With rev-vdW-DF2, we obtain for tBuNH2 adsorbed on bare Ir(111) (coverage 0.98 per nm², intact) a length of the shortest adsorbate-to-surface N-Ir bond of 2.19 angstrom.